Calculated properties

Formula & System & Functional & Remark & Stable charge with the Fermi level at the VBM of amorphous Si3N4 [e] & Stable charge with the Fermi level at the CBM of amorphous Si3N4 [e] \\
\hline
V_N near the SiO$_2$/Si$_3$N$_4$ interface & 3-coordinated site (all Si) in amorphous Si$_3$N$_4$, 2.4 Å away from interface 2 & HSE & one site in one model; shallow levels aren't counted & 1 & -1 \\